Simulation summary

Task: estimate the r2SCAN with HSE06 band edges result for P on Si's site in Ag2MgSiS4 [I-4] (in the growth that favours it most).
Answer: formation energy with the Fermi level at midgap 1.06 eV